compound, space group, system, method, remark, E_form [eV/atom]
TcAg2Br6, R-3, "2D sheet, number of layers: 1", MS-B86bl, doubtful: it includes the strain energy of another functional's geometry, -0.22